4H-SiC, defect pair of a boron atom occupying a silicon lattice site and a native carbon interstitial, 4H polytype, charge 0, spin 1/2, on the hexagonal site of Si, about Cs symmetry, nucleus: C with 1 B at 1.58 Å and 3 Si at 1.86 to 1.95 Å, 2.49 Å from the atom with the most spin, mean of 2 alike by PBEsol on HSE06 geometries → ¹³C Fermi contact term a 47.5 MHz, dipolar part of the ¹³C hyperfine interaction, (A∥ − A_iso)/2 3.14 MHz, N↑ − N↓ in the atom's Voronoi cell 0.035 electrons